Computed values

rev-vdW-DF2 gives surface-bound NH2 on the (100) facet of iridium (slab area 1.19 × 10⁻¹⁴ cm² per cell) a work function (0.8 per nm²) of 5.34 eV, a mean Bader charge per adsorbate (0.8 per nm²) of -0.20 e, a work function (3.4 per nm²) of 4.14 eV, a mean Bader charge per adsorbate (3.4 per nm²) of -0.23 e, a work function (5.0 per nm²) of 3.50 eV and a mean Bader charge per adsorbate (5.0 per nm²) of -0.26 e. rev-vdW-DF2 gives an adlayer of NO on Al-terminated D023-ZrAl3(110) (1.47 nm² cell) (remark: the surface itself rearranges) a work function (8.2 per nm²) of 5.58 eV. RPBE on rescaled r²SCAN geometries predicts that a free-standing 0.97 nm thick (010) film of orthorhombic hafnium disilicide (HfSi2) (Cmcm) (slab of 6 atomic layers cleaved to leave Si 2.10 Å above the underlying Hf plane on each face) (remark: this method missed its lab check on elements' work functions) has a work function of 5.17 eV.